DFT results

We ran r²SCAN+rVV10 on a lone Co ad-atom directly on TaC(100), with no layer in between (remark: functionals disagree on its spin) and found that its distance to the closest C atom at the transition state for the easiest surface hop is 1.99 angstrom, its zTS − z_top(clean) for the lowest-barrier hop is 1.59 angstrom, its q_Bader(TS), lowest-barrier hop is 0.00 e and its adatom spin moment magnitude (Hirshfeld) at the lowest-barrier hopping saddle point is 1.68 μ_B.